DFT results

(001) rock-salt zirconium nitride surface (Fm-3m, no. 225), 6.8-Å-thick slab by PBEsol => mean distance to the nearest neighbour 2.210 Å, distance between the film's outermost nuclei 4.700 Å, shortest distance between two atoms 2.141 Å
Ta2PdSe6 (tantalum palladium selenide), Cl-for-Se substitution (site 3 of 3) in a sheet, doped with 16.7% chlorine by PBEsol => density of states within about 0.4 eV of the Fermi level 0.283 states/eV per atom
Ag-Cu-Au-Sn compound AgCuAu3Sn3 (Pm, no. 6), Cd-for-Au substitution (site 3 of 3), doped with 8.33% cadmium by r²SCAN => density of states within about 0.4 eV of the Fermi level 0.371 states/eV per atom
tantala (Ta2O5) (Pbam, no. 55), neutral O vacancy defect (site 3 of 3), supercell of 28 atoms, under oxygen-rich conditions by RPBE => formation energy 6.2 eV